DFT results

## Ag3As11 (Cm), -2% biaxial strain in the (001) plane
GGA-PBEsol results
remark: without LO-TO splitting
maximum zone-center phonon frequency (no LO-TO splitting): 273 cm⁻¹

## Au2CuZn (P4/mmm, No. 123)
DFT-LDA results
heat of formation: -0.16 eV atom⁻¹

## PtSeSO8 (Cm, No. 8), -0.8% biaxial strain parallel to (010)
HSE06+D3(BJ) results
calculated bandgap energy: 3.63 eV

## TaAlCu4 (F-43m)
SevenNet-l3i5 (machine-learned potential) results
average volume per atom: 13.3 Å^3/atom

## Mg2VN3 (C2/c, No. 15)
rev-vdW-DF2 results
m_e*: 1.01 mₑ

## CaPb2SnTe4 (P4/mmm, No. 123), -1.2% biaxial strain parallel to (001)
DFT-LDA results
E_strained − E_unstrained: 4.079 meV atom⁻¹
mean biaxial stress (tension positive): -1.795 GPa

## FrYSe2 (R-3m, No. 166)
HISS results
elastic Debye temperature θ_D: 206.2 K

## NaLaZrO4 (P4/nmm, No. 129)
PET-OMat-S (machine-learned potential) results
average volume per atom: 15.3 Å^3/atom

## Pt2NiRu5 (I4/mmm, No. 139)
MS0 results
remark: doubtful: it includes the strain energy of another functional's geometry
heat of formation: 0.11 eV atom⁻¹

## ScPt7 (Fm-3m, No. 225)
SCAN results
heat of formation: -0.59 eV atom⁻¹

## InPbTe (C2/m, No. 12)
DFT-LDA results
DOS near E_F (about ±0.4 eV): 0.236 states/eV per atom

## Ti5WAu2 (P-4m2)
r2SCAN+D3(BJ)-ATM results
heat of formation: -0.31 eV atom⁻¹

## Pb2Mn2S3Te (Pm, No. 6)
PBEsol+DMFT results
maximum dynamically screened moment of a d shell in the paramagnetic state: 4.734 μ_B
largest instantaneous d-shell magnetic moment: 4.763 μ_B

## paramontroseite VO2
PET-OMat-S (machine-learned potential) results
remark: doubtful: it relaxed to a cell whose proportions differ from the given one's by over 8%
wavenumber of the lowest-lying optical phonon at the Brillouin zone centre (negative if imaginary): 85.12 cm⁻¹

## Hg2Zn2STe3 (Pm, No. 6)
HSE06 hybrid DFT results
calculated bandgap energy: 0.36 eV

## Cs2TlTaSe4 (I-42m, No. 121)
TM results
heat of formation: -0.97 eV atom⁻¹